Calculated properties

Task: estimate the r2SCAN meta-GGA result for BaSiAs2O8 (space group C2/m).
Answer: effective mass of electrons 0.48 m₀

Task: estimate the rVV10 result for C26H17F2NO4 (space group P-1) (remark: doubtful).
Answer: effective mass of electrons 5.84 m₀